Computed values

B2GP-PLYP-D3(BJ)//ωB97X-D3(BJ) run on gas-phase dissociative ionization e⁻ + IrH(chd) → Ir(chd)⁺ + H + 2 e⁻, chd: 1,3-cyclohexadiene (remark: not checked against measurements) finished: minimum energy thermochemically required for the reaction at 0 K = 9.70 eV
r2SCAN meta-GGA run on Ge dangling bond with mixed back-bonding (two O, one Ge) near GeO2-covered Ge(001), model 2, 1.1 Å into the amorphous GeO2 from interface 1, total charge 0, reaction: Ge• + H2O → Ge-OH + H (remark: one path at one site in one model; the released atom ends up bonded, not free; an end point may not be fully relaxed; more than one step, with one saddle converged; the path dips below its start; only H's modes are counted; not checked against measurements) finished: ZPE correction to the forward barrier (H) = -0.252 eV, change in forward barrier height due to zero-point energy, deuterated = -0.178 eV, zero-point correction to the reverse barrier with hydrogen = -0.147 eV, ZPVE correction to the reverse reaction barrier with D = -0.104 eV, ZPE correction to the reaction energy (H) = -0.105 eV, reaction-energy shift from zero-point motion for ²H = -0.074 eV
harmonic transition-state theory on r2SCAN+rVV10//rev-vdW-DF2 run on I loss from adsorbed cyclo[C(CH3)(SiI3)CHCHCHCH] to give adsorbed cyclo[C(CH3)(SiI2)CHCHCHCH] and adsorbed I on Sc/Si-terminated ScSi(010) (axes ordered c < a < b) (remark: the same calculation in rev-vdW-DF2 missed its lab check on barriers; a pose with a barely broken bond is lower; the program warned about an electronic state; it probably has a faster way to split; no saddle, as the path falls straight to the products; a reactant or product has no intact minimum) finished: log10 of the site-normalized backward rate constant in s⁻¹ at unit coverages, 300 °C = 2.2
r2SCAN meta-GGA run on cubic Al3Sc (Pm-3m, #221), suspended (100)-oriented film, 1.02 nm in thickness,, 5 atomic layers, Al-terminated on both sides, ordered Cl adlayer of 6 atoms/nm² on the top surface, T = 300 K, transport along [010] (remark: not checked against measurements) finished: Sharvin conductance per unit width = 5.38 G₀/nm, ballistic conductance normalised to cross-sectional area = 0.408 ×10¹⁵ S/m², conductance per unit cross section relative to bulk in the ballistic limit = 0.702, σ/σ_bulk in the constant relaxation time approximation with τ = τ_bulk = 0.581, ballistic conductance relative to the clean film along the same crystal direction = 0.764
PBEsol at r2SCAN's lattice run on hexagonal GaN, defect pair of an interstitial hydrogen atom and an oxygen dopant on a nitrogen site (H_i–O_N), charge 0, Cs symmetry, local vibrational mode: the 3rd highest of 4 finished: harmonic frequency ω = 1070 1/cm
TASK run on extra H atom at an interstitial site near the amorphous Al2O3/amorphous InGaZn4O7 interface, amorphous Al2O3 layer, 1.5 Å away from interface 2, bonded to 1 oxygen when the charge is +1 and to 2 aluminum when it is -1 (remark: one site in one model; one charge is only metastable; its depth differs with its charge; the same calculation in HSE06 missed its lab check) finished: +1/0 CTL referenced to the VBM of amorphous InGaZn4O7 = 4.87 eV, +1/-1 CTL referenced to the VBM of amorphous InGaZn4O7 = 2.63 eV
r2SCAN+rVV10 run on amorphous WO3 with 4.1 OH per nm² (a model of tungsten's native oxide), reaction [C2H3O2]* + Hf(NMe2)4 → NMe2* + [C2H3O2]Hf(NMe2)3 (Hf(NMe2)4 = tetrakis(dimethylamido)hafnium) at a full inhibitor layer of acetic acid (bound by AcOH + OH* → C2H3O2* + H2O; 3.4 per nm²), 1.46 nm² cell (remark: not checked against measurements; from a constrained structure, not a true saddle; may be too low, as electrons probably enter the slab's coarsely sampled conduction band; one patch of a glass that a learned potential made) finished: transition-state level, with the zero of energy at the separated reactants = -0.02 eV, reaction barrier from the adsorbed state = 1.67 eV
TASK on r2SCAN geometries run on InAs (P63mc), inclusion of four cubically stacked layers on (0001), both faces together, repeated every 57 Å (remark: not checked against measurements) finished: theoretical band gap of the perfect crystal = 0.740 eV
ωB97M-V//ωB97X-D3(BJ) run on gaseous Al(O2CH), name: (formato)aluminium (remark: not checked against measurements) finished: vertical IP = 8.64 eV, adiabatic ionization energy = 8.36 eV
r2SCAN ΔSCF run on tetragonal GeO2, molybdenum dopant on a germanium site (Mo_Ge), charge +2, atom: Ge with 6 O at 1.82 to 1.94 Å, 3.0 Å from the defect (remark: such values missed their lab check) finished: change in germanium 2p binding energy from its perfect-crystal value = 0.78 eV, initial-state Ge 2p binding-energy shift with respect to the pristine crystal = 0.87 eV, ΔEB(Ge 2p) due to final-state effects (vs. the pristine host) = -0.09 eV
PBEsol on HSE06 geometries run on monoclinic HfO2 (P21/c, #14), manganese dopant on a hafnium site (Mn_Hf), charge -1, spin 2, about C1 symmetry, nucleus: Mn with 6 O at 1.88 to 2.26 Å, part of the defect and with the most spin (remark: transition-metal guests' couplings missed their lab check; the orbital term is left out, and may be large) finished: ⁵⁵Mn isotropic hyperfine coupling constant = -115 MHz, dipolar part T of the ⁵⁵Mn hyperfine interaction (A∥ = a_iso + 2T) = 28.5 MHz
rev-vdW-DF2 run on NH* + * → H* + N* on Si-terminated NbSi2(10-12), with * a surface site (remark: this method missed its lab check; the surface itself rearranges) finished: activation energy (Ea) relative to the adsorbed reactant state = 1.41 eV
r2SCAN+rVV10 run on perovskite SrTiO3 with 3 Ti replaced by Hf in a supercell of 8 formula units, one SQS realization, zero-stress geometry, s.g. P1, a ≤ b ≤ c in pseudocubic notation (remark: this method missed its lab check; the cell is polar, so this may be a frozen ferroelectric's response; omits the quantum motion that keeps real SrTiO3 non-polar) finished: a-axis soft-mode frequency = 90 1/cm, soft-mode frequency along the b axis = 149 1/cm, soft-mode frequency along the c axis = 190 1/cm, Δε_soft/ε_ion along a = 0.13, fraction of the b-axis ionic permittivity due to the soft mode = 0.16, fraction of the c-axis ionic permittivity due to the soft mode = 0.29
HSE06-D3//r2SCAN+rVV10 run on MoF6 adsorbed on chlorinated rutile TiO2(110) with 2.6 terminal and 2.6 bridging Cl per nm², non-dissociative adsorption, θ = 0.87 nm⁻² (remark: not checked against measurements; depends on the slab's thickness) finished: ΔE_ads (negative means binding) = -0.85 eV
PBEsol + Boltzmann transport with electron-phonon scattering run on half-Heusler CaAuBi (remark: the same calculation in r2SCAN missed its lab check; without dispersion, so weakly bound layers or chains may lie too far apart) finished: intrinsic (phonon-limited) resistivity ρ at 295 K = 23.0 μΩ-cm, carrier mean free path of the electrons at 295 K, as the ρλ product over the electron-phonon resistivity = 30.2 nm
r2SCAN meta-GGA run on interstitial C at the (211) twin boundary in θ-CuAl2, one segregated atom for every 0.74 nm² of boundary (remark: not checked against measurements) finished: Rice-Wang change in work of separation per solute atom, solute at its most stable site on either fracture surface (negative if embrittling) = -0.18 eV, change in work of separation per unit area (solute at its most stable site on either fracture surface) = -0.04 J/m2, E_seg^FS (interstitial in bulk CuAl2 → lowest-energy site on either fracture surface, negative = bound) = -0.38 eV
B2GP-PLYP-D3(BJ)//ωB97X-D3(BJ) run on gas-phase dissociative ionization e⁻ + Ir(hfac)(C2H4) → Ir(hfac) + C2H4⁺ + 2 e⁻, hfac: hexafluoroacetylacetonato (remark: not checked against measurements) finished: minimum energy thermochemically required for the reaction at 0 K = 12.83 eV
ωB97X-D3(BJ) run on the gas-phase protolysis TiCl4 + HN(CH3)2 → Ti(N(CH3)2)Cl3 + HCl finished: entropy change of the reaction at 298 K and 1 bar = -3.0 J/(mol K), zero-point vibrational energy contribution to the heat of reaction = -13.3 kJ mol⁻¹
PW6B95-D3(BJ)//ωB97X-D3(BJ) run on the product complex of the gas-phase ligand exchange NbI5 + AlH3 → NbHI4 + AlH2I, singlet (remark: not checked against measurements) finished: enthalpy change from the free reactants at 298 K = -182.4 kJ mol⁻¹
CCSD(T)//ωB97X-D3(BJ) run on the gas-phase oxidative addition IrCp(CO) + NH3 → IrH(NH2)Cp(CO) (remark: the same calculation in ωB97M-V missed its lab check on transition metals' reaction enthalpies; strong spin-orbit coupling is left out) finished: molar reaction enthalpy ΔrH at T = 298 K = -147.4 kJ mol⁻¹
HSE06 on r2SCAN geometries run on low-density amorphous InGaZnO4 (5.24 g/cm³), O atom (bonded to 1 In and 2 Zn; 2.85 Å from the defect) at interstitial H (charge +1; as a hydroxyl; nearest metals In at 2.8 Å, Zn at 2.9 Å, In at 3.0 Å, Zn at 3.0 Å and In at 3.1 Å) (remark: such values missed their lab check; a learned potential made the glass; includes a lasting rearrangement of the glass) finished: ¹⁷O quadrupole coupling constant (C_Q) = 5.51 MHz
r2SCAN+rVV10 run on C2H6(ads) on clean Ni(111), non-dissociative adsorption, θ = 1.20 nm⁻² finished: adsorbate net charge from Bader analysis = -0.02 e, work function shift upon adsorption = -0.40 eV, adsorbate spin magnetic moment from Hirshfeld partitioning (absolute value) = 0.01 μB
transition-state theory on r2SCAN+rVV10 run on Co (0001), bare, reaction CoCp2 → C10H9Co* + H* (by C-H scission; CoCp2 = bis(cyclopentadienyl)cobalt) at a full inhibitor layer of acetylacetone (enol) (bound by Hacac → C5H7O2* + ½ H2; 2.7 per nm²), cell footprint 1.47 nm², gas pressure set to 10 Pa (remark: not checked against measurements; its electronic state is in doubt; the inhibitors move aside, over an unknown barrier; with estimated vibrations) finished: base-10 logarithm of the reverse rate coefficient in s⁻¹ at 250 °C = -4.3
BEEF-vdW on rev-vdW-DF2 geometries run on bare (110)-oriented tungsten surface, ordered monolayer of the amine C10H6F17N (R-NH2 → RNH2*, R = 1H,1H,2H,2H-perfluorodecyl), molecules packed at 3.54 per nm², 1 to a cell (remark: this kind of calculation missed its lab check; such changes were mostly too negative) finished: ΔWF upon coating = -1.28 eV